Simulation summary

Formula, Case, Functional, Remark, Decadic logarithm of the rate of passage over the barrier (s⁻¹ per empty site) starting from gas at 1 Torr and 100 °C, Decadic logarithm of the rate of passage over the barrier (s⁻¹ per empty site) starting from gas at 1 Torr and 200 °C, Decadic logarithm of the rate of passage over the barrier (s⁻¹ per empty site) starting from gas at 1 Torr and 300 °C, Decadic logarithm of the rate of passage over the barrier (s⁻¹ per empty site) starting from gas at 1 Torr and 400 °C, log_10 k(100 °C) for barrier crossing by the adsorbed reactant (k in s⁻¹), log_10 k(200 °C) for barrier crossing by the adsorbed reactant (k in s⁻¹)
(101)-oriented alpha-cristobalite SiO₂ with a silanol number of 4.9 OH/nm2 (all single silanols), "reaction O-SiMe(OMe)2* + H2O → O-SiMe(OH)(OMe)* + MeOH (co-reactant's ligand exchange; following O-H* + SiMe(OMe)3 → O-SiMe(OMe)2* + MeOH; the grafted Si is bonded to one O of the surface), A_cell = 1.63 nm²", transition-state theory on HSE06-D3(BJ)//r2SCAN+rVV10 with a ωB97M-V cluster correction, r2SCAN+rVV10 missed its lab check on barriers; a higher saddle may lie on the way, -8.6, -6.7, -5.5, -4.6, -6.1, -2.5